According to DFT (PBEsol), tetragonal PtPdSi (space group #129) has a density of states within about 0.4 eV of the Fermi level of 0.223 states/eV per atom.
At the r2SCAN meta-GGA level, Fe_Pd in orthorhombic Pt5Pd2Zn (space group #55) (1 in every 8 substituted) shows a density of states within about 0.4 eV of the Fermi level of 0.933 states/eV per atom, a spin polarisation near the Fermi level of -3.69 %, a net spin moment of the cell of 6.215 μB and a largest spin moment on one atom of 3.557 μB.
At the DFT (PBEsol) level, Si_Ga in hexagonal Ta4GaC3 (space group #194) (16.7% Si-doped) shows a density of states within about 0.4 eV of the Fermi level of 0.316 states/eV per atom.
According to r2SCAN meta-GGA, neutral Vac_Ni (next to 4 Al, 3 Ni and 4 Ta) in monoclinic Ta2NbNi3Al6 (space group #8) (calculated in a cell of 36 atoms) has a density of states within about 0.4 eV of the Fermi level of 0.614 states/eV per atom.